Computed values

We ran DFT (r2SCAN) on the (10-10) surface of C40 TiSi2 in P6222 (ending in half a plane of Ti over 2 Si) and found that its average surface stress (f_xx + f_yy)/2 (positive in tension) is 0.4 N/m.

When the (111) surface of PrAsSe in P4/nmm (ending in Pr over Se) is calculated with DFT (r2SCAN), the average surface stress (f_xx + f_yy)/2 (positive in tension) is 0.1 N/m.

When a (021)-oriented surface of FeIr2 in #63 (outermost layer Fe, subsurface Ir) is calculated with DFT (r2SCAN), the average surface stress (f_xx + f_yy)/2 (positive in tension) is 0.7 N/m.

We ran DFT (r2SCAN) on a (011)-oriented surface of NaNb3O8 in #72 (outermost layer O, subsurface O) and found that its average surface stress (f_xx + f_yy)/2 (positive in tension) is 2.8 N/m.

When the (0001) surface of SrZn2Sb2 in P-3m1 (ending in Zn over Sb) is calculated with r2SCAN+rVV10, the average surface stress (f_xx + f_yy)/2 (positive in tension) is 0.3 N/m.

When a (001)-oriented surface of CeCo2Ge2 in #139 (outermost layer half a plane of Ce, subsurface Ge) is calculated with DFT (r2SCAN), the average surface stress (f_xx + f_yy)/2 (positive in tension) is 0.8 N/m.

When a (10-14)-oriented surface of rhombohedral I3Sb (outermost layer half a plane of I, subsurface SbI2) is calculated with r2SCAN+rVV10, the average surface stress (f_xx + f_yy)/2 (positive in tension) is 0.0 N/m.

We ran r2SCAN+rVV10 on a (013)-oriented surface of KSe6U2 in #71 (outermost layer Se, subsurface Se and Se) and found that its average surface stress (f_xx + f_yy)/2 (positive in tension) is 0.9 N/m.

When a (100)-oriented surface of CaGe2Pt in #63 (outermost layer CaGe2Pt, subsurface CaGe2Pt) is calculated with DFT (r2SCAN), the average surface stress (f_xx + f_yy)/2 (positive in tension) is 1.4 N/m.

When a (101)-oriented surface of ordered SnTe0.2Se0.8 in #12 (outermost layer Sn5TeSe4, subsurface Sn5TeSe4) is calculated with r2SCAN+rVV10, the average surface stress (f_xx + f_yy)/2 (positive in tension) is -0.2 N/m.

We ran DFT (r2SCAN) on a (211)-oriented surface of CaCu4P2 in #136 (outermost layer Cu, subsurface CuP) and found that its average surface stress (f_xx + f_yy)/2 (positive in tension) is 1.1 N/m.

When the (10-10) surface of ScPtIn in P-62m (ending in half a plane of ScPtIn over In) is calculated with DFT (r2SCAN), the average surface stress (f_xx + f_yy)/2 (positive in tension) is 0.8 N/m.